DFT results

Si-I, substitutional Ta (Ta(Si)), charge -1, spin 1, about Td symmetry, nucleus: Si with 4 Si at 2.34 to 2.36 Å, 3.89 Å from the atom with the most spin, mean of 12 alike
functional: HSE06
local spin population from Voronoi analysis: 0.017 electrons
atomic s spin population ρ_s (PAW sphere): 0.006 electrons
p contribution to the site's PAW-sphere spin magnetisation: 0.004 electrons